Calculated properties

With r²SCAN+D3(BJ)-ATM, we obtain for ScBi2S4Cl (010) (No. 12) (thickness t = 7.8 Å) an ionization energy of 6.55 eV.